First-principles data

Cu2TlBSe4 in I-4 by SevenNet-0 (machine-learned potential) => heat of formation -0.17 eV atom⁻¹
Cd₂Ge₂BiAs₃ in C2, #5 by PBEsol => heat of formation 0.02 eV atom⁻¹
Cu₃ZnO₄ (copper zinc oxide) in P4̄3m, #215 by r2SCAN => heat of formation -0.76 eV atom⁻¹
La2Au4ZnCd3 in C222 by PBEsol => heat of formation -0.53 eV atom⁻¹
Ni₈AgAu intermetallic in P2/m, #10 by LDA (remark: doubtful: it includes the strain energy of another functional's geometry) => heat of formation 0.20 eV atom⁻¹
GaB₃P₂Sb₂ in Cmm2, #35 by r2SCAN => heat of formation 0.14 eV atom⁻¹
MgZrIrAl intermetallic in F4̄3m, #216 by RPA@r2SCAN => heat of formation -0.69 eV atom⁻¹
Mo₂Rh₃Ag₃ intermetallic in Amm2, #38 by r2SCAN => heat of formation 0.31 eV atom⁻¹
Be2Zr in P6/mmm by PET-MAD-S 1.6 (machine-learned potential) => heat of formation -0.20 eV atom⁻¹
Mg2AlGaAs2O2 in Pc by LDA => heat of formation -1.53 eV atom⁻¹
SnMo3S6Te2 in P3m1 by rev-vdW-DF2 (remark: doubtful: it includes the strain energy of another functional's geometry) => heat of formation -0.55 eV atom⁻¹
NiAuIn intermetallic in Imma, #74 by HSE06 (remark: doubtful: it includes the strain energy of another functional's geometry) => heat of formation -0.15 eV atom⁻¹
SnB₂O₃Cl₂ in P31m, #157 by RPA@r2SCAN => heat of formation -1.69 eV atom⁻¹
GaB3As2BiSb in Cm by PBEsol => heat of formation 0.45 eV atom⁻¹
Ba₃MoO₆ (barium molybdenum oxide) in R3̄, #148 by mBEEF => heat of formation -2.83 eV atom⁻¹
TiRuSi in P-62m by r2SCAN+rVV10 (remark: doubtful: it includes the strain energy of another functional's geometry) => heat of formation -0.90 eV atom⁻¹
Al₃In₄PAs₆ in R3m, #160 by TM => heat of formation -0.25 eV atom⁻¹
RuHfI₂Br₄ in C2/m, #12 by PET-MAD-S 1.6+D3(BJ) (machine-learned potential) => heat of formation -1.22 eV atom⁻¹
ZnCuIr₄Sn₄ intermetallic in C2/m, #12 by SevenNet-l3i5 (machine-learned potential) => heat of formation -0.19 eV atom⁻¹
Sr2ThAg2S5 in C2/m by PBEsol => heat of formation -1.51 eV atom⁻¹
Rb₂AgRhH₆ (rubidium silver rhodium hydride) in P3̄m1, #164 by OFR2 => heat of formation -0.27 eV atom⁻¹
TiTe₂Se in P2₁/m, #11 by TM (remark: doubtful: it includes the strain energy of another functional's geometry) => heat of formation -0.71 eV atom⁻¹
VLiNa₂S₂Se₂ in P2, #3 by PET-MAD-S 1.6 (machine-learned potential) => heat of formation -1.16 eV atom⁻¹
MgNi2Al in P4/mmm by LDA => heat of formation -0.46 eV atom⁻¹